Simulation summary

PBEsol predicts that In$_{2}$Al$_{3}$GaP$_{4}$As$_{2}$ (C2) has a hole effective mass (harmonic mean over directions) of 0.222 mₑ, a Voigt–Reuss–Hill shear modulus of 38.54 GPa, an aggregate Young's modulus Y (VRH) of 98.65 GPa, a highest Γ-point phonon frequency of the simulation cell of 408.2 cm^-1, a mixing enthalpy with respect to Imm2 InAl$_{2}$P$_{2}$As and Imm2 InGa$_{2}$P$_{2}$As of 3.678 meV/atom and a VRH Poisson's ratio of 0.280.
BEEF-vdW predicts that BaGaAlTe$_{4}$ (P4/nbm) has a hole effective mass (harmonic mean over directions) of 0.690 mₑ.
GLLB-SC gives SnO (tin(II) oxide) (Pca2$_{1}$) a hole effective mass (harmonic mean over directions) of 0.861 mₑ.
SG4 gives BeZnMg6S8 (Amm2) (remark: doubtful) a hole effective mass (harmonic mean over directions) of 0.615 mₑ.
PBEsol predicts that Li$_{2}$BrI (I$\bar{4}$2d) has a hole effective mass (harmonic mean over directions) of 1.297 mₑ, a Voigt–Reuss–Hill shear modulus of 5.39 GPa, an aggregate Young's modulus Y (VRH) of 14.73 GPa, a stiffness matrix element C11 of 22.28 GPa and a stiffness matrix element C12 of 16.38 GPa.
TM gives monoclinic PbN3Br (P21/m) (remark: doubtful) a hole effective mass (harmonic mean over directions) of 1.047 mₑ.
r2SCAN predicts that BaSr2Lu2O5Te (I4mm) has a hole effective mass (harmonic mean over directions) of 0.808 mₑ and a mixing enthalpy with respect to P4/mmm Sr$_{3}$Lu$_{2}$O$_{5}$Te and P4/mmm Ba$_{3}$Lu$_{2}$O$_{5}$Te of -7.658 meV/atom.
r2SCAN predicts that Ba$_{2}$SrIn$_{2}$As$_{2}$P$_{2}$ (Cm) has a hole effective mass (harmonic mean over directions) of 0.686 mₑ and a mixing enthalpy with respect to C2/m Ba$_{2}$SrIn$_{2}$As$_{4}$ and C2/m Ba$_{2}$SrIn$_{2}$P$_{4}$ of 3.548 meV/atom.
PBEsol predicts that CsLuTe$_{2}$ (R$\bar{3}$m) has a hole effective mass (harmonic mean over directions) of 0.290 mₑ, a Voigt–Reuss–Hill shear modulus of 18.31 GPa, an aggregate Young's modulus Y (VRH) of 45.78 GPa, a stiffness matrix element C11 of 53.62 GPa and a stiffness matrix element C12 of 14.75 GPa.
BLYP gives zinc-blende CdSe (F-43m) a hole effective mass (harmonic mean over directions) of 0.121 mₑ. Experiment gives CdSe (P63mc) a hole mass of 0.6 m_e.
TASK gives LiTlCl$_{4}$ (C2/m) (remark: doubtful) a hole effective mass (harmonic mean over directions) of 4.830 mₑ.
HSE06 gives Ba$_{2}$SrCaSe$_{3}$S (Pm) a hole effective mass (harmonic mean over directions) of 0.486 mₑ and a mixing enthalpy with respect to P2/m Ba$_{2}$SrCaSe$_{4}$ and P2/m Ba$_{2}$SrCaS$_{4}$ of 3.580 meV/atom.